O in place of one Rh atom 2.2 Å below the stepped Rh(211) surface, O relaxes off the site / rev-vdW-DF2 (remark: this method missed its lab check on pure metals; metastable, as the impurity lies over 1 eV lower away from the site) / reaction energy for substituting O for Rh, consuming H2O(g) and releasing H2(g) and Rh(s) 3.31 eV / energy of segregation from the corresponding site 4.5 Å deep to this site (negative if favorable) -0.30 eV
Ru(0001) slab with a single O-for-Ru substitution at 4.2 Å depth, O relaxes off the site / rev-vdW-DF2 (remark: this method missed its lab check on pure metals) / reaction energy for substituting O for Ru, consuming H2O(g) and releasing H2(g) and Ru(s) 3.78 eV